DFT results

crystal; case; method; remark; ¹¹⁵In hyperfine tensor average (Axx + Ayy + Azz)/3 [MHz]; smallest-magnitude eigenvalue of the In-115 hyperfine matrix [MHz]; principal value of A(¹¹⁵In) with the second-largest magnitude [MHz]; principal ¹¹⁵In hyperfine coupling constant of greatest magnitude [MHz]
a-InGaZnO4 at a low density of 5.24 g/cm³; "In atom (neighbours O at 2.05, 2.06, 2.06 and 2.11 Å; nearest metal Zn at 3.15 Å; 3.94 Å from the defect) at an O vacancy with one H 2.5 Å away (charge 0; as H on metal; the missing O was bonded to 1 In, 1 Ga and 1 Zn; the metals nearest to the vacant site are In at 2.0 Å, Zn at 2.2 Å, In at 2.6 Å, Ga at 3.1 Å and Zn at 3.1 Å)"; r2SCAN; "not checked against measurements; a learned potential made the glass; this method's Ga and In couplings were 30 to 70% too small in two measured radicals; the isotropic part lacks core polarization; this form is never the stable one in HSE06"; 40.8; 39.9; 40.6; 41.8